DFT results

HSE06 + one-dimensional multiphonon theory predicts that a magnesium–hydrogen defect pair (Mg_Hf–H_i) in ordered Hf0.5Zr0.5O2 in Pc, No. 7 (total magnetic moment 1 μB for q = -2 and 0 μB for q = -3) (remark: one charge is never the lowest (negative U); the pair isn't bound at some charges; one vibration describes it poorly; the host also self-traps holes; other routes probably dominate; such values missed their lab check badly, and real capture can be far faster) has a σp (direct multiphonon, 300 K, q = -3) of 9.3e-17 cm², a σp (direct multiphonon, 150 K, q = -3) of 7.9e-17 cm², a σp (direct multiphonon, 450 K, q = -3) of 1.7e-16 cm², a nonradiative hole capture coefficient at 300 K, direct multiphonon emission, for a centre initially in charge state -3 of 6.8e-10 cm³/s and a local Arrhenius activation energy of the cross-section for capturing a hole at charge -3, near 300 K of 0.03 eV.

HSE06 + one-dimensional multiphonon theory gives aluminum substituting for hafnium in ferroelectric orthorhombic HfO2 (total magnetic moment 2 μB for q = +1 and 1 μB for q = 0) (remark: the same atoms are lower as another defect; such values missed their lab check badly, and real capture can be far faster) a σp (direct multiphonon, 300 K, q = 0) of 1.3e-15 cm², a σp (direct multiphonon, 150 K, q = 0) of 5.6e-16 cm², a σp (direct multiphonon, 450 K, q = 0) of 2.2e-15 cm², a nonradiative hole capture coefficient at 300 K, direct multiphonon emission, for a centre initially in charge state 0 of 8.4e-09 cm³/s and a local Arrhenius activation energy of the cross-section for capturing a hole at charge 0, near 300 K of 0.03 eV.

r²SCAN + one-dimensional multiphonon theory with HSE06 coupling gives gold substituting for zirconium in baddeleyite (ZrO2) (total magnetic moment 1 μB for q = -2 and 0 μB for q = -3, metastable configuration at q = -3) (remark: the host also self-traps holes; other routes probably dominate; such values missed their lab check badly, and real capture can be far faster) a σp (direct multiphonon, 300 K, q = -3) of 3.8e-19 cm².

r²SCAN + one-dimensional multiphonon theory with HSE06 coupling predicts that O on C's site next to a vacancy of C in 4H-SiC in P63mc (on the hexagonal site of C and the quasi-cubic site of C, net spin 0 μB at charge +2 and 1 μB at charge +1) (remark: from an extrapolated curve; other routes probably dominate; such values missed their lab check badly, and real capture can be far faster) has a direct MPE electron capture cross section at 300 K (initial charge +2) of 1.5e-20 cm².

r²SCAN + one-dimensional multiphonon theory with HSE06 coupling predicts that carbon substituting for oxygen in A-type La2O3 (total magnetic moment 2 μB for q = 0 and 1 μB for q = -1) (remark: such values missed their lab check badly, and real capture can be far faster) has a direct MPE electron capture cross section at 300 K (initial charge 0) of 1.6e-22 cm².

HISS + one-dimensional multiphonon theory with HSE06 coupling predicts that a beryllium–vacancy defect pair (Be_Ga–Vac_Ga) in GaN (total magnetic moment 1 μB for q = +1 and 0 μB for q = 0, metastable configuration at q = 0) (remark: the same atoms are lower as another defect; from an extrapolated curve; such values missed their lab check badly, and real capture can be far faster) has a σp (direct multiphonon, 300 K, q = 0) of 1.1e-20 cm².

HISS + one-dimensional multiphonon theory with HSE06 coupling predicts that arsenic substituting for nitrogen in AlN (total magnetic moment 1 μB for q = +3 and 2 μB for q = +2) (remark: the spin is unsure; a lower electronic state was found; one vibration describes it poorly; the repulsion is overstated; such values missed their lab check badly, and real capture can be far faster) has a σp (direct multiphonon, 300 K, q = +2) of 3e-23 cm².